First-principles data

| Compound | Space group | Case | Method | Remark | Result |
|---|---|---|---|---|---|
| interstitial H in amorphous In-Ga-O with an In/Ga atomic ratio of 2/1 | - | 180-atom model no. 1, EF = E_CBM, chemical potential from ½H₂ | HSE06 hybrid DFT | a learned potential made the glass; the activation energy is too high, to judge by measurements | ΔEf(min) + ΔEm(long-range) for charge state +1 0.00 eV |
| gas-phase ion-pair formation e⁻ + GaEt3 → GaEt2⁺ + C2H5⁻ + e⁻ | - | - | r2SCAN-D4//ωB97X-D3(BJ) | not checked against measurements | thermochemical threshold at 0 K 9.00 eV |
| 4H-SiC | P63mc | Be on C's site, on the quasi-cubic site of C, net spin 0 μB at charge +2 and 1 μB at charge +1, in a metastable form at charge +1 | HSE06 hybrid DFT | it has rearranged away from the named sites; one charge is never the lowest (negative U); such energies were too low in their lab check | Eem^vert (e⁻ capture, initial q = +2) 1.20 eV; E_abs for electron photoemission to the conduction band from q = +1 (vertical) 2.20 eV; vertical photoluminescence energy for hole capture at charge +1 0.94 eV; Franck-Condon photoionization energy for hole release from charge +2 1.94 eV |
| amorphous form of InGaZnO₄ | - | Ga atom (bonded to 4 O; 3.86 Å from the defect) at an O vacancy holding two H (charge +2; as one H on metal and a hydroxyl; the missing O was bonded to 3 In and 1 Zn; nearest metals In at 1.8 Å, Zn at 2.0 Å, In at 2.4 Å, In at 2.6 Å and Ga at 3.5 Å) | r2SCAN meta-GGA | not checked against measurements; a learned potential made the glass; includes a lasting rearrangement of the glass; without the cell's charged background, about 0.2 eV higher per unit of positive charge; with the core hole its sign may differ | ΔEB(Ga 1s, initial state) with respect to the pristine-film Ga average -0.17 eV; ΔEB(Ga 1s, initial state) with respect to the same site in the defect-free cell -0.07 eV |
| monoclinic HfO₂ | - | vacancy–lanthanum complex (VO–LaHf), charge -2, spin 1/2, on the O site with 3 Hf at a mean 2.08 Å, about C1 symmetry, nucleus: O with 3 Hf at 2.05 to 2.10 Å, 3.7 Å from the atom with the most spin | HSE06 hybrid DFT | - | p-projected spin magnetization within the atom's PAW sphere 0.017 electrons |
| the gas-phase dissociation SiH2Et2 → SiHEt2 + H | - | - | ωB97M-V//ωB97X-D3(BJ) | not checked against measurements | bond dissociation energy (BDE) at 0 K 4.00 eV |
| B-doped wurtzite AlN with B on 4.17% of cation sites | - | (0001) epitaxial film, -1% biaxial strain, alloy modeled by one Al₄₆B₂N₄₈ SQS, polarization reversal of 48 formula units along the lowest path found without constraints | DFT (PBEsol) | not checked against measurements | polarisation switching barrier 89.3 meV per formula unit |
| clean Ge(001)-2×1 | - | reaction SiH2Cl2(g) → SiHCl2* + H* (dissociative adsorption; SiHCl2 goes to the Sn atom and H to the Ge atom) at neighbouring atoms of two dimers in one row (bare Ge and bare Sn), 2.56 nm² cell | rev-vdW-DF2//r2SCAN+rVV10 | not checked against measurements | E_ads before reaction (negative = bound) -0.33 eV; ΔE_rxn from the separated reactants to the product -0.73 eV |